Simulation summary

[DD-PBE0 on HSE06 geometries] quartz (silicon dioxide) (P3221), pair made of a nitrogen-for-oxygen substitution and an interstitial fluorine atom, charge -1, spin 1/2, about C1 symmetry, nucleus: O with 2 Si at 1.60 to 1.63 Å, 2.74 Å from the atom with the most spin: ¹⁷O isotropic hyperfine coupling constant = -0.17 MHz, electron–nuclear dipolar coupling constant T for ¹⁷O (A∥ = A_iso + 2T) = -1.36 MHz, ¹⁷O quadrupole coupling constant = -5.37 MHz, site spin magnetisation (Voronoi-cell integration) = 0.006 electrons